Simulation summary

When AgScS2 (space group P3m1) is calculated with r2SCAN meta-GGA, the formation energy per atom is -1.40 eV/atom. We ran r2SCAN meta-GGA on Th6AuGe2 (space group I4/mcm) and found that its formation energy per atom is -0.54 eV/atom. We ran a study of an altermagnet's splitting in HSE06 (with r2SCAN+U's k-mesh correction) on cobaltic fluoride (space group C2/c) and found that its average altermagnetic spin splitting (HSE06) is 0.049 eV. We ran r2SCAN meta-GGA on Mg2Ru3IrSi2 (space group P-4m2) and found that its G is 101 GPa and its Young's modulus E is 262 GPa. When NiHg7OF (space group C2/m) is calculated with r2SCAN meta-GGA, the magnetization M is 0.00 μB/atom. When K3U4O13 (space group I4/mmm) is calculated with r2SCAN meta-GGA, the cell volume per atom is 15.1 Å3/atom. We ran r2SCAN meta-GGA on HgAl2O4 (space group C2/m) and found that its electronic part of the relative permittivity at the r²SCAN level is 4.06. When KLaGeSe4 (space group P21) is calculated with DFT (PBE), the cell volume per atom is 32.3 Å3/atom. When Li6TiI8 (space group Fm-3m) is calculated with r2SCAN meta-GGA (remark: the magnetic order is undecided), the maximum on-site magnetic moment is 1.68 Bohr magnetons, the magnetization is 0.00 T and the energy gain of the FM state over the most stable alternative spin configuration is 0.0 meV per magnetic atom. We ran Slack's formula on r2SCAN+rVV10's elastic constants on Rb3(OH)3·2H2O (space group Pm) and found that its lattice thermal conductivity at 300 K from the Slack model is 0.4 W/mK. When TmBiO3 (space group R3c) is calculated with r2SCAN meta-GGA, the cell volume per atom is 15.3 Å3/atom. When CuFeF4 (space group I4/mcm) is calculated with r2SCAN meta-GGA, the ρ is 5.05 g/cm3, the energy above the convex hull of competing phases is 116 meV per atom, the E_coh is 4.10 eV/atom and the density of states at the Fermi level is 0.58 per eV per atom. When K2O (space group P-62m) is calculated with r2SCAN meta-GGA, the magnetization M is 0.00 μB/atom. We ran r2SCAN+U on Ba4Co3O9 (space group Imm2) and found that its cell volume per atom is 14.4 Å3/atom. We ran r2SCAN+rVV10 on GdNi4P2 (space group P42/mnm) and found that its ρ is 8.45 g/cm3, its E_coh is 5.28 eV/atom and its density of states at the Fermi level is 0.72 per eV per atom. We ran r2SCAN meta-GGA on Th(CN2)2 (space group P4/mcc) and found that its ρ is 4.21 g/cm3, its energy above the convex hull of competing phases is 133 meV per atom and its E_coh is 6.36 eV/atom.